Simulation summary

amorphous InGaZnO4, In atom (bonded to 5 O; 2.94 Å from the defect) at interstitial H (charge +1; as a hydroxyl; nearest metals Zn at 2.2 Å, Zn at 2.4 Å, Zn at 2.7 Å, In at 2.7 Å and In at 2.9 Å); HSE06 on r2SCAN geometries (remark: such values missed their lab check, which had only other elements; a learned potential made the glass; the sign means little, as η is near 1); ¹¹⁵In nuclear quadrupole coupling constant (C_Q) 232 MHz